DFT results

HfZrNi8As4 (space group Cmmm) (biaxially strained by +1% in the (100) plane) was studied in r2SCAN, where its lattice constant a equals 9.811 Å, its lattice constant b equals 10.03 Å, its lattice constant c equals 3.760 Å, its density equals 9.322 g/cm³, its mean distance to the nearest neighbour equals 2.404 Å and its shortest distance from Ni to its first shell of neighbours equals 2.335 Å.
Within PBEsol, LiNbS3 (space group Amm2) is found to have a calculated band gap of 0.21 eV.